Calculated properties

With AM05, we obtain for tetragonal rutile SnO₂ (+0.75% biaxial strain in the (001) plane) (remark: doubtful: the gap is so narrow that the bands may be inverted) a hole effective mass (harmonic mean over directions) of 1.480 m_0.
With PBEsol+D3, we obtain for KF in Fm-3m (remark: doubtful) a hole effective mass (harmonic mean over directions) of 2.622 m_0.
With rSCAN, we obtain for B1 BaTe (+0.75% uniaxial strain along [110]) a hole effective mass (harmonic mean over directions) of 0.410 m_0, an E_strained − E_unstrained of 0.262 meV atom⁻¹ and a uniaxial normal stress (compression negative) of 0.278 GPa.
Calculations on ordered In₀.₂₅Al₀.₇₅P in P4̄m2 with PBEsol yield a hole effective mass (harmonic mean over directions) of 0.309 m_0, a GH of 41.64 GPa, an aggregate Young's modulus Y (VRH) of 106.8 GPa, a single-crystal elastic constant C11 of 146.5 GPa and a single-crystal elastic constant C12 of 36.77 GPa.
With r2SCAN, we obtain for YScAl₂N₄ in P4mm a hole effective mass (harmonic mean over directions) of 0.391 m_0.
With PBEsol, we obtain for GaBP₂ in R3m (+1.5% uniaxial strain along [11-20]) (remark: doubtful: the gap is so narrow that the bands may be inverted) a hole effective mass (harmonic mean over directions) of 0.262 m_0.
With PBE, we obtain for MgCN2 in R-3m (+1.2% biaxial strain in the (0001) plane) a hole effective mass (harmonic mean over directions) of 1.270 m_0, an E_strained − E_unstrained of 1.639 meV atom⁻¹ and a mean biaxial stress (tension positive) of 1.851 GPa.
Calculations on ordered ZnSe₀.₅Te₀.₅ in P4̄m2 (+3% uniaxial strain along [001]) with r2SCAN+rVV10 yield a hole effective mass (harmonic mean over directions) of 0.240 m_0.
With optB86b-vdW, we obtain for NaCl-type SrS (+1% uniaxial strain along [001], other dimensions held) a hole effective mass (harmonic mean over directions) of 0.523 m_0, an E_strained − E_unstrained of 0.924 meV atom⁻¹ and a uniaxial normal stress (compression negative) of 1.171 GPa.
Calculations on cubic K₃Sb with PBEsol (remark: doubtful) yield a hole effective mass (harmonic mean over directions) of 0.430 m_0.
Calculations on half-Heusler TiPdGe with rSCAN yield a hole effective mass (harmonic mean over directions) of 0.785 m_0, a GH of 55.67 GPa, an aggregate Young's modulus Y (VRH) of 148.5 GPa, a single-crystal elastic constant C11 of 192.8 GPa and a single-crystal elastic constant C12 of 127.5 GPa.
Calculations on HgGa₂Te₄ in I4̄ (on the lattice of HgIn2Te4) with r2SCAN yield a hole effective mass (harmonic mean over directions) of 0.221 m_0.